With HSE06, we obtain for a neutral Pd vacancy (VPd) (12-fold site) in Pd₄Sn in Fdd2 (palladium-rich, 30 atoms/cell) (remark: doubtful: it includes the strain energy of another functional's geometry) a formation energy of 1.0 eV.
Calculations on a (110)-oriented surface of AlRh₄ in I4/m (film thickness 4.2 Å) with HSE06 yield a theoretical band gap of 0.0 eV.
With HSE06+D3, we obtain for a sheet of Zr2TiSe6 in P-31m (1 layer) a theoretical smallest direct gap of 1.381 eV.
Calculations on a (010)-oriented surface of Cd₃MgSSe₃ in Cm (film thickness 6.4 Å) with PBEsol yield an ionization energy of 6.0 eV.
With MACE-MPA-0 (machine-learned potential), we obtain for neutral antisite Ta on the Ti sublattice (TaTi) in MoS₈TaTi₂ in Imm2 (24 atoms per supercell, pure elements as reference) (remark: doubtful: it includes the strain energy of another functional's geometry) a formation energy of 0.0 eV.
With MACE-MPA-0 (machine-learned potential), we obtain for Mo3SiGe5 in C2 a transverse speed of sound in a polycrystal of 3.658 km/s and an elastic Debye temperature of 489.3 K.
With r2SCAN, we obtain for Pb₅SSeTe₃ in Imm2 a formation energy of -0.5 eV per atom.
Calculations on a (11-20)-oriented surface of C₂PSeTi₄ in P-6m2 (film thickness 4.8 Å) with r2SCAN yield a mean distance to the nearest neighbour of 2.172 Å, a distance between the film's outermost nuclei of 4.316 Å and a shortest distance between two atoms of 2.012 Å.
With LDA, we obtain for the (100) surface of Ag8Sn3 in C2/m (13.6 Å film) a density of states within about 0.2 eV of the Fermi level of 0.318 states/eV per atom.
With BLYP, we obtain for PbRu₂Sn₃ in Fmm2 a density of states within about 0.4 eV of the Fermi level of 0.876 states/eV per atom and an energy of mixing from RuSn2 and RuPb2 in the I4/mcm structure of 11.09 meV/atom.
With LDA, we obtain for a (100)-oriented surface of C₂Hf₂Ti in C2/m (film thickness 9.5 Å) a work function of 3.4 eV.
Calculations on a (110)-oriented surface of chalcopyrite-ordered GaAs₀.₅Sb₀.₅ (film thickness 8.4 Å) with TASK yield an ionization energy of 4.9 eV.